HSE06 + SOC predicts that the SiGe (Ge content 62.5%)–Si heterointerface, coherently strained to (001)-oriented Si₀.₇₅Ge₀.₂₅ has an electron barrier from Si₀.₃₇₅Ge₀.₆₂₅ into Si of -0.384 eV, a hole barrier from Si₀.₃₇₅Ge₀.₆₂₅ into Si of 0.531 eV, a theoretical Eg(Si₀.₃₇₅Ge₀.₆₂₅) of 0.814 eV and a theoretical Eg(Si) of 0.961 eV. PBEsol gives a Ti₆IrGa(100) slab (Pm-3, cubic) a workfunction of 3.79 eV. r²SCAN+rVV10 predicts that Y₂O₃(110) covered by La₂O₂S(0001) has a work of separation of 1.22 J m-2, a shortest interatomic distance across the interface of 2.19 Å and an interface dipole Δ of 0.601 eV. r²SCAN+rVV10 gives AgCuS(010) covered by KMgF₃(100) a work of separation of 0.309 J m-2, a shortest interatomic distance across the interface of 2.62 Å and an interface dipole Δ of 0.377 eV. r²SCAN+rVV10 with HSE06 band edges predicts that a bilayer with ZrSSe on top of WSi₂N₄ (remark: this method failed a lab check: barrier for holes) has a hole barrier from WSi₂N₄ into ZrSSe of 0.651 eV. r²SCAN+rVV10 predicts that I41/amd Sn(110) on F-43m ZnS(110) (remark: this method failed a lab check: work of separation) has a work of separation of 0.629 J m-2. r²SCAN+rVV10 predicts that P6/mmm LaCu2(10-11) on Pm-3m SrTiO3(100) (remark: this method failed a lab check: work of separation) has a work of separation of 2.31 J m-2. r²SCAN+rVV10 gives WB(001) covered by MoB(001) a work of separation of 6.15 J m-2, a shortest interatomic distance across the interface of 1.87 Å and a ΔΦ (MoB relative to WB) of 0.0205 eV. HSE06 + SOC predicts that GaAs0.125Sb0.875/InAs on AlAs0.25Sb0.75(001) has an electron barrier from GaAs₀.₁₂₅Sb₀.₈₇₅ into InAs of -0.782 eV, a hole barrier from GaAs₀.₁₂₅Sb₀.₈₇₅ into InAs of 0.508 eV, a theoretical Eg(GaAs₀.₁₂₅Sb₀.₈₇₅) of 0.581 eV and a theoretical Eg(InAs) of 0.307 eV. r²SCAN+rVV10 with HSE06 band edges gives NbP(103) deposited on CaF₂(111) (remark: this method failed a lab check: a barrier's change between two metals on one substrate) an n-type barrier height of 3.57 eV and a p-type barrier height of 5.92 eV. r²SCAN+rVV10 gives Im-3m W(110) on P6/mmm TiB2(10-11), fit 2 a work of separation of 4.84 J m-2, a shortest interatomic distance across the interface of 2.12 Å and a ΔΦ (W relative to TiB₂) of 0.435 eV. r²SCAN+rVV10 gives tetragonal ZrO₂(100) covered by MgF₂(110) a work of separation of 0.805 J m-2, a shortest interatomic distance across the interface of 2.03 Å and an interface dipole Δ of 1.77 eV. r²SCAN+rVV10 predicts that Fm-3m BaO(100) on Fm-3m LaP(100) has a work of separation of 0.619 J m-2, a shortest interatomic distance across the interface of 2.33 Å and an interface dipole Δ of -2.22 eV. r²SCAN+rVV10 gives Ag₂GeS₃(110) covered by RuAl(100) a shortest interatomic distance across the interface of 2.27 Å and an interface dipole Δ of -0.905 eV. r²SCAN+rVV10 predicts that trigonal La₂O₃(0001) covered by Hf₅Ge₃(0001) (remark: this method failed a lab check: work of separation) has a work of separation of 1.81 J m-2. r²SCAN+rVV10 with HSE06 band edges predicts that Fm-3m Xe(111) on I41/amd ThSiO4(100) has a hole barrier from Xe into ThSiO₄ of 0.0751 eV and an electron barrier from ThSiO₄ into Xe of 0.241 eV. r²SCAN+rVV10 with HSE06 band edges predicts that Ge(110) deposited on ZnCN₂(110) has a hole barrier from Ge into ZnCN₂ of 2.26 eV and an electron barrier from ZnCN₂ into Ge of -1.99 eV. r²SCAN+rVV10 gives Cu₂ZnSnS₄(100) covered by CuAlS₂(110) a work of separation of 0.642 J m-2, a shortest interatomic distance across the interface of 2.14 Å and an interface dipole Δ of 0.509 eV. r²SCAN+rVV10 with HSE06 band edges predicts that NaCl(100) deposited on Si(100) has a hole barrier from NaCl into Si of -3.72 eV and an electron barrier from Si into NaCl of 1.85 eV. r²SCAN+rVV10 gives 4H SiC(0001)B covered by Ti₅Al₂C₃(0001), coincidence cell 2 (remark: this method failed a lab check: work of separation) a work of separation of 6.21 J m-2. r²SCAN+rVV10 gives cubic PbTiO₃(110) covered by K₂Te(110) a shortest interatomic distance across the interface of 2.56 Å and an interface dipole Δ of -1.12 eV. r²SCAN+rVV10 gives BaCd₂P₂ (P-3m1, trigonal) a B0 of 59 GPa. r²SCAN+rVV10 gives P6322 BaAl2O4(0001) on F-43m CdTe(110) a work of separation of 0.556 J m-2, a shortest interatomic distance across the interface of 2.30 Å and an interface dipole Δ of -0.663 eV. r²SCAN+rVV10 with HSE06 band edges predicts that AlF₃(01-12) deposited on ZnSb₂O₆(101) has a hole barrier from AlF₃ into ZnSb₂O₆ of -2.78 eV and an electron barrier from ZnSb₂O₆ into AlF₃ of 5.15 eV. r²SCAN+rVV10 predicts that InSe(0001) (P6₃/mmc) covered by CaSb₂O₆(10-11) has a work of separation of 0.298 J m-2, a shortest interatomic distance across the interface of 2.83 Å and an interface dipole Δ of 0.398 eV. r2SCAN predicts that YMgIr (P-62m, hexagonal) (partner: Mg(0001)) has a work of adhesion Wad on Mg(0001) (r2SCAN) of 1.64 J m-2 and a ratio of work of adhesion to work of cohesion for the interface with Mg(0001) (DFT-r2SCAN) of 1.34. r²SCAN+rVV10 with HSE06 band edges predicts that cubic ZnS(110) deposited on AlGaN₂(100) [wurtzite (11-20)] has a hole barrier from ZnS into AlGaN₂ of 0.575 eV and an electron barrier from AlGaN₂ into ZnS of -0.409 eV. r²SCAN+rVV10 gives WS₂(0001) covered by YOF(0001) a work of separation of 0.276 J m-2, a shortest interatomic distance across the interface of 3.00 Å and an interface dipole Δ of 0.0278 eV. r²SCAN+rVV10 gives ML MoTe₂ supported on Ti(0001) a Wad (unrelaxed) of 1.69 J m-2, an interlayer spacing at the contact of 2.53 Å, a WF of the contact of 4.60 eV and a vacuum level shift on adding the 2D layer of -0.323 eV. r²SCAN+rVV10 predicts that CaZnF₄(101) covered by CaF₂(111), coincidence cell 2 has a work of separation of 0.808 J m-2, a shortest interatomic distance across the interface of 1.97 Å and an interface dipole Δ of -0.358 eV. r²SCAN+rVV10 predicts that V₂O₅(001) covered by PtCoO₂(0001) has a shortest interatomic distance across the interface of 1.92 Å and an interface dipole Δ of -1.61 eV. r2SCAN predicts that LuB₃ (Amm2, orthorhombic) has a heat of formation of -0.59 eV/atom.